Computed values

At the rev-vdW-DF2 level, the elementary step RuO4* + * → RuO3* + O* on Ru(10-15) (remark: this method puts whole depositions too far uphill) shows a ΔE of reaction with adsorbates at infinite separation of -0.93 eV.
At the r2SCAN+rVV10//rev-vdW-DF2 level, the reaction CHCHCHCHC* + O* → CCHCHCHC* + OH* on Ir(111) (remark: not checked against measurements) shows a ΔE of reaction with adsorbates at infinite separation of 0.08 eV.
According to optB88-vdW//r2SCAN+rVV10, the reaction MoCl5 → MoCl4* + Cl* at a full inhibitor layer of (dimethylamino)trimethylsilane (bound by SiMe3(NMe2) + H* → SiC3H9* + C2H7N; 2.7 per nm²) on OH-terminated a-WO3 (4.1 OH/nm²) as a model for tungsten native oxide (1.46 nm² cell) (remark: not checked against measurements; a surface atom is drawn up, over an unknown barrier; one patch of a glass that a learned potential made) has a ΔE, separated reactants → adsorbed products of -0.39 eV.
According to rev-vdW-DF2, the elementary step CCHCHCHCHCC* + * → CCCHCHCHCC* + H* on Mo(110) (remark: not checked against measurements) has a ΔE of reaction with adsorbates at infinite separation of -0.21 eV.